{"formula": "Al₃Sc", "sg": "No. 221", "case": "randomly placed Mo atoms on Sc sites, 48% of Sc sites, equivalent to 12.0 per 100 total lattice sites", "xc": "r²SCAN on PBEsol geometries", "density of states at the Fermi level [states/(eV atom)]": 0.47}
{"formula": "Os₂Al₃", "sg": "No. 139", "case": "free-standing 1.76 nm thick (110) film, 8-atomic-layer-thick film", "xc": "RPBE on rescaled r²SCAN geometries", "density of states at the Fermi level [states/(eV atom)]": 0.702}
{"formula": "RhAl", "sg": "No. 221", "case": "randomly placed Si atoms on Al sites, 6% of Al sites, equivalent to 2.8 per 100 total lattice sites", "xc": "DFT (PBEsol)", "density of states at the Fermi level [states/(eV atom)]": 0.34}
{"formula": "Cu", "sg": "Fm-3m", "case": "randomly placed Nb atoms on Cu sites, 12.0 per 100 lattice sites", "xc": "DFT (PBEsol)", "density of states at the Fermi level [states/(eV atom)]": 0.49}
{"formula": "Ni", "sg": "No. 225", "case": "free-standing 0.56 nm diameter [111] nanowire, 14 atoms in one repeat length", "xc": "RPBE on rescaled PBEsol geometries", "remark": "a lower magnetic state may have been missed", "density of states at the Fermi level [states/(eV atom)]": 2.26}
{"formula": "NiAl", "sg": "No. 221", "case": "randomly placed Sn atoms on Al sites, 12% of Al sites, equivalent to 6.1 per 100 total lattice sites", "xc": "LDA on PBEsol geometries", "density of states at the Fermi level [states/(eV atom)]": 0.38}
{"formula": "Ta₂Si", "sg": "No. 140", "case": "free-standing 1.6 nm thick (110) film, 15-atomic-layer slab, Ta-terminated on both sides, unrelaxed spacing of 0.75 Å to the subsurface Si layer", "xc": "PBEsol + non-self-consistent spin-orbit coupling on rescaled r²SCAN geometries", "density of states at the Fermi level [states/(eV atom)]": 0.786}
{"formula": "Ru₂Si", "sg": "No. 62", "case": "free-standing 0.87 nm diameter [100] nanowire, 24 atoms per unit cell, composition Ru₁₆Si₈", "xc": "RPBE on rescaled r²SCAN geometries", "remark": "partly reconstructed from the ideal cut", "density of states at the Fermi level [states/(eV atom)]": 0.659}
{"formula": "Mo", "sg": "No. 229", "case": "randomly placed Re atoms on Mo sites, c = 6.0/100 per lattice site", "xc": "LDA on PBEsol geometries", "density of states at the Fermi level [states/(eV atom)]": 0.67}
{"formula": "TaC", "sg": "No. 225", "case": "free-standing 0.44 nm diameter [100] nanowire, 6 atoms per unit cell, composition Ta₃C₃", "xc": "PBEsol + non-self-consistent spin-orbit coupling on rescaled r²SCAN geometries", "density of states at the Fermi level [states/(eV atom)]": 0.465}
{"formula": "RuAl", "sg": "Pm-3m", "case": "randomly placed Ti atoms on Al sites, 6.1 per 100 lattice sites, or 12% of the Al sites", "xc": "r²SCAN on PBEsol geometries", "density of states at the Fermi level [states/(eV atom)]": 0.74}
{"formula": "Rh", "sg": "Fm-3m", "case": "randomly placed Cu atoms on Rh sites, 5.8 per 100 lattice sites", "xc": "LDA on PBEsol geometries", "density of states at the Fermi level [states/(eV atom)]": 1.3}